Computed values

crystal	system	functional	remark	result
the reaction CH3CH(CH3)OH* → CH3CH(CH3)O* + H* on Ru(0001) precovered with 5.9 Cl per nm²	1.02 nm² cell	optB88-vdW//rev-vdW-DF2	the same calculation in rev-vdW-DF2 missed its lab check on clean surfaces' barriers	activation energy (Ea) relative to the adsorbed reactant state 1.06 eV; TS energy shift, covered minus clean surface, gas-referenced 0.12 eV
SiCl4* scission to SiCl3* + Cl* on Si-terminated NiSi2 (111) precovered by 8.7 Cl nm⁻²	1.15 nm² cell	optB88-vdW//rev-vdW-DF2	the same calculation in rev-vdW-DF2 missed its lab check on clean surfaces' barriers; the surface itself rearranges; the barrier may be too high, as the path starts above the reactants' lowest state; the layer rearranges into a higher form than its reference, and a lower one may exist; the barrier may be too low, as DFT didn't follow the whole path	activation energy (Ea) relative to the adsorbed reactant state 2.91 eV